Simulation summary

Formula, Space group, Case, Functional, Remark, Result
AgAuTe, C2/m, "(001) surface, 5.6 Å film", r²SCAN, -, E_surf 0.33 J m-2
Al₃MoSc₄, I4/mmm, "Ti_{Sc}, dopant: Ti, 25%", TM, -, DOS within ~0.4 eV of E_F 0.492 states/eV per atom
orthorhombic LaO₄Ta, -, "Y_{Ta}, substituted fraction x = 1/4", optB86b-vdW, doubtful: it includes the strain energy of another functional's geometry, substitution energy 2.86 eV
FeNbRu₂(110), P4/mmm, 6.6 Å thick film, r²SCAN, doubtful, E_vac − E_F 4.66 eV
3R-AgO₂Sc(112̄0), -, 8.0 Å thick film, r²SCAN, -, E_surf 1.20 J m-2
SnGe3Se8, C2, "Te substituting for Se (site 4 of 4), 1 in 24", r²SCAN, -, substitution energy 0.48 eV
CuInNi₂, I4/mmm, -, GGA-PBEsol, -, softest optical mode frequency at q = 0 (negative if unstable) 148.6 cm^-1
BNi, Cmcm, "P_{B}, substituted fraction x = 1/12", HSE, -, DOS within ~0.4 eV of E_F 0.226 states/eV per atom
K2Hf2BrCl5, Amm2, -, MS-B86bl, doubtful: it includes the strain energy of another functional's geometry, formation energy from the elements -1.38 eV atom⁻¹
YSc2Cu, Cmcm, -, PET-OMAD-S (machine-learned potential), -, formation energy from the elements -0.11 eV atom⁻¹
LaIr2In2, I4/mmm, "(100) surface, 8.6 Å film", r2SCAN+SOC, -, DOS within ~0.2 eV of E_F 0.592 states/eV per atom
Ca₅Ge₃, I4/mcm, "V_{Ca} (q = 0) (4-fold site), 32-atom host supercell", HISS, "doubtful: the average over energy may be far from the value at the Fermi level itself, and can even change the other way", DOS within ~0.4 eV of E_F 0.448 states/eV per atom
Au₅Bi₄Cu(110), I4, 12.1 Å thick film, DFT-LDA, -, DOS within ~0.2 eV of E_F 0.492 states/eV per atom
ZnGaSnSb3, Imm2, -, r2SCAN+SOC, -, DOS within ~0.4 eV of E_F 0.060 states/eV per atom
CuSbTi, I4/mmm, "Cuᵢ (q = 0), relative to the pure elements, supercell of 30 atoms", r2SCAN+SOC, doubtful: it includes the strain energy of another functional's geometry, E_form 1.37 eV
Cu₂Pd₁₀ReTi₃, Pmmm, -, SevenNet-l3i5 (machine-learned potential), -, volume 14.9 Å3/atom